Simulation summary

* β-Si<sub>3</sub>N<sub>4</sub>(0001) functionalized with NH<sub>2</sub> at 6.0/nm² and NH at 6.0/nm², band of the Si-N stretch of NH bonded to Hf and Si (one mode per cell) at the reacting site after the step N-Hf(NH2)(NEtMe)2* + NH3 → N-Hf(NH2)2(NEtMe)* + HNEtMe (earlier: Hf(NEtMe)4 binds at N-H and loses NEtMe as HNEtMe, then NH3 replaces the grafted group's NEtMe with NH2, releasing HNEtMe), simulation cell of 1.5 nm²: PBEsol (remark: not checked against measurements; the product may have lower forms; rough, from few k-points) infrared intensity (per cell, summed over both in-plane directions) 69 km/mol
* α-cristobalite SiO<sub>2</sub>(101) surface with 4.9 single silanol groups per nm², band of the C-C stretch of CH bonded to two C and Ru (the lower in wavenumber of 2 such; one mode per cell) at the reacting site before the step O-Ru(C5H5)* + H2O + H2O → O-Ru(OH)* + CpH + H2O (earlier: RuCp2 binds at O-H and loses Cp as CpH), simulation cell of 1.6 nm²: PBEsol (remark: not checked against measurements; rough, from few k-points) infrared intensity (per cell, summed over both in-plane directions) 1.5 km/mol
* clean Si(001)-2×1, band of the Si-H stretch of SiH bonded to three Si (one mode per cell) at the reacting site after the step SiH3Cl(g) → SiH2Cl* + H* (at neighbouring atoms of two dimers in one row (bare Si and bare Ge)), 2.4 nm² cell: PBEsol (remark: not checked against measurements; the product may have lower forms) infrared intensity (per cell, field normal to the surface) 9.0 km/mol